At the HSE06 ΔSCF on r²SCAN+rVV10 geometries level, a surface Hf atom (bonded to 5 O and N, and to F of the adsorbate; 1.2 Å below the adsorbate-free surface's top heavy atom) beside reacted HF (split into F (on Hf) and H (on N)) on aminated monoclinic HfO2(001) (bridging NH2: 3.8 nm⁻², bridging OH: 3.8 nm⁻²) (coverage 0.95 × 10¹⁴ cm⁻²) (remark: its lab check passed, but had no case like this; the surface is metastable, as it has a lower form; its calibration, in a metal, may not carry over; other products may be lower; less sure for a transition metal in a compound) shows a Hf 4f7/2 BE (vs. E_vac of the adsorbate-free surface, one-point calibration to experiment) of 20.85 eV.